CsPmSnS3 in P2_1/m by r²SCAN+rVV10 => field gradient Vzz (Cs) -9.24 ×10²¹ V/m², field gradient's asymmetry (Cs) 0.32, quadrupole coupling size (Cs) 0.767 MHz, highest NQR line (Cs) 0.163 MHz, field gradient Vzz (Sn) -13.4 ×10²¹ V/m², field gradient's asymmetry (Sn) 0.01